First-principles data

formula  symmetry  functional  CIELAB lightness L*  color coordinate a*  CIE 1976 b* coordinate  metric chroma C*ab
Y6RhSe3S2  #12  r2SCAN  62  9  7  11
Mg3RuRh2Sn3  P-62m  r2SCAN  78  -4  16  17
Tb4IrIn  #216  r2SCAN  75  -2  -5  6
PtBi3  #204  r2SCAN+rVV10  82  2  2  3
PdAu2Sb4  #12  r2SCAN  87  0.00  2  2
Y3AuGa3  #12  r2SCAN  74  0.00  7  7
ZrPtSi  Pnma  r2SCAN  76  3  3  4
ScCu2Zn5  #71  r2SCAN  82  3  1  4